| crystal | symmetry | case | observed | theory | remark | result |
|---|---|---|---|---|---|---|
| BaSr₂TiO₅ | P4/ncc, tetragonal | - | - | r2SCAN | - | shear modulus G 49 GPa; Young's modulus 121 GPa |
| SrBi2O4 | R-3m | - | - | HSE06+D3 | - | magnetic moment per atom 0.00 μB/atom |
| CdGaSbTe | R3m, rhombohedral | temperature: 300, bands: hse06, doping: 20 | - | Boltzmann transport at a constant relaxation time (r2SCAN's bands fitted to HSE06's, with spin-orbit coupling) | - | maximum p-type power factor at room temperature (τ = 10 fs) 3.6 μW/(cm K²); p-type PF_max (best axis, 300 K, τ = 10 fs) 3.8 μW/(cm K²); p-type PF_best/PF_worst at room temperature and the optimal doping for the best axis 1.0 |
| Zn8Si18O41(BO3)2 | C2 | gap: HSE06, wavelength: 355, thickness: 500 | - | r2SCAN with independent particles and HSE06's gap, where absorption reaches 1 per μm | by direct transitions alone, 0.10 eV above the indirect gap | threshold energy hν for an absorption coefficient of 1 per micron 5.89 eV |
| Na₆AlAs₃ | P6₃/m, hexagonal | - | - | HSE06 | - | calculated VBM–CBM gap 1.15 eV |
| Cd2AsP | P21/c | temperature: 900, bands: hse06, carriers: electrons, doping: 19 | - | strained cells' levels (r2SCAN, without spin-orbit coupling) | - | electron deformation potential 2.8 eV |
| (100) Sr₂Si₅N₈ surface | Pmn2₁, orthorhombic | - | - | r2SCAN | may be polar | specific surface energy 2.42 J/m2 |
| CdI | P3̄m1, trigonal | - | - | r2SCAN+rVV10 | - | bulk modulus B0 16 GPa |
| BiCrO₃ | R3c, rhombohedral | - | - | r2SCAN+U | - | formation energy from the elements -1.85 eV per atom |
| KScSiS₄ | C2/m, monoclinic | - | - | HSEsol, of the electrons alone, at long wavelengths | - | birefringence 0.313; refractive index 2.057 |
| ZnBeSe₂ | I4̄2d, tetragonal | - | - | r2SCAN+rVV10 | - | magnetic moment per atom 0.00 μB/atom |
| KNbTe₂ | R3m, rhombohedral | - | - | G₀W₀@r2SCAN | - | onset energy of fast electron-initiated impact ionization (G0W0) 2.2 eV; calculated G0W0 quasiparticle gap used in the ionisation rate calculation 0.87 eV; fast impact ionisation onset E_onset for holes (G₀W₀) 3.2 eV; G0W0 quasiparticle lifetime of electrons 15 eV above the conduction band minimum 0.42 fs |
| ordered In₀.₅Al₀.₅Sb | I4̄2d, tetragonal | - | - | r2SCAN+rVV10 | - | crystal density 5.05 g/cm³; energy relative to competing phases -2 meV/atom; cohesive energy (E_coh) 3.22 eV per atom |
| Y₄Sb₃Te₅ | Pmm2, orthorhombic | - | - | Ziman's formula (on r2SCAN's electron-phonon coupling, with PBEsol's spin-orbit correction) | - | d ln ρe-ph/dT at room temperature (r2SCAN, SOC-corrected where applicable) 0.349 % per K |
| Li₃MgB₆C₆ | P3̄1m, trigonal | spin-orbit: if heavy | - | anisotropic Eliashberg theory in r2SCAN | - | superconducting transition temperature from anisotropic Eliashberg theory in r2SCAN, including any correction for spin-orbit coupling 60.0 K |
| RbNaMgBr₃Cl | Pmc2₁, orthorhombic | - | - | r2SCAN | - | crystal density 3.42 g/cm³; energy relative to competing phases 29 meV/atom; cohesive energy (E_coh) 3.16 eV per atom |
| BaGe4O9 | P321 | - | - | Boltzmann equation in the hybrid HSE06 | - | HSE06-BTE average phonon linewidth normalized by frequency at room temperature 1.40 % |
| Mg₂AlTaN₄ | Pmn2₁, orthorhombic | - | - | r2SCAN | - | magnetic moment per atom 0.00 μB/atom |
| Cs₂Te | P4₂/mnm, tetragonal | - | Cs2Te (Pnma): band gap 3.3 eV | HSE06 | - | calculated VBM–CBM gap 1.92 eV |
| Ba3VTe5 | P63/mcm | - | - | r2SCAN | the magnetic order is undecided | magnetic moment per atom 0.25 μB/atom |
| Ba₂Pr₃Cu₄ | Immm, orthorhombic | - | - | r2SCAN+rVV10 | - | formation energy from the elements -0.07 eV per atom |
| PbBi₆O₁₂ | P1, triclinic | - | - | r2SCAN | - | mean atomic volume 15.4 Å3/atom |
| Li₂CrW₂O₈ | P1̄, triclinic | gap: HSE06, wavelength: 207, period: 107, width: 32, height: 161 | - | Meep, on r2SCAN+U with the gap of HSE06 | - | wire-grid polarizer extinction ratio at 207 nm 40.4 dB; optical transmission through the wire-grid polarizer (WGP) at 207 nm 28 % |
| CaPbSe₂ | I4₁/amd, tetragonal | carriers: both | - | HSE06 | - | HSE06 electron effective mass along the lightest direction 0.15 m_e; HSE06 conduction-band effective mass in the heavy-mass direction 16.51 m_e; m*_DOS,e (HSE06) 1.21 m_e; assured HSE06 electron DOS effective mass 1.21 m_e; n-type Fermi surface complexity factor Nv*K* from HSE06 12.0; assured electron complexity factor (HSE06) 12.0 |